Calculated properties

Crystal  Symmetry  Method  Magnetic moment [μ_B/atom]
YW4B  P21/c  DFT (r2SCAN)  0.00
La4Tc3O12  R-3  hybrid DFT (HSE06)  0.00
Sr2LaGaS5  Pnma  DFT (r2SCAN)  0.00
KYGe  Pnma  DFT (r2SCAN)  0.00
Mn7C  P2/m  DFT (r2SCAN)  0.06
PdRu2O4  P21/c  DFT (r2SCAN)  0.00
Sr9LaNi5O20  I4  r2SCAN+U  0.03
Y3InN4  Pmn21  DFT (r2SCAN)  0.00